Crystal	Symmetry	Method	Remark	Result
Ta3Ru	P4/mmm, tetragonal	HISS	-	atomic volume 16.7 Å³ per atom
KNaCu2Se2	P-3m1, trigonal	r2SCAN	-	lattice constant a 4.131 angstrom; c 8.869 angstrom; density 4.398 g/cm³; average nearest-neighbour interatomic distance 2.671 angstrom
NbW4	I4/m, tetragonal	MACE-MPA-0 (machine-learned potential)	without LO-TO splitting	highest optical phonon frequency at Γ 244 cm⁻¹
Ti4IrAu	P4/mmm, tetragonal	HSE06	-	wavenumber of the lowest-lying optical phonon at the Brillouin zone centre (negative if imaginary) 74.16 cm⁻¹